DFT results

Crystal	Space group	Case	Method	Remark	Highest phonon wavenumber at q = 0 (without LO–TO splitting) [cm^-1]
rhombohedral Rb$_{3}$Al$_{2}$GaBi$_{3}$H$_{3}$	R3	+3% [1-100] uniaxial strain	DFT-HSE06	without LO-TO splitting	1605
tetragonal intermetallic TiTa$_{2}$W$_{3}$	P4/mmm	-	DFT-HSE06	without LO-TO splitting	278
orthorhombic intermetallic Zr$_{3}$MoIr$_{2}$	Cmmm	-	DFT-HSE06	without LO-TO splitting	232
tetragonal Ba$_{2}$V$_{2}$Se$_{2}$OF$_{2}$	I4/mmm	+0.75% [100] uniaxial strain	DFT-r2SCAN	not the ground state; without LO-TO splitting	360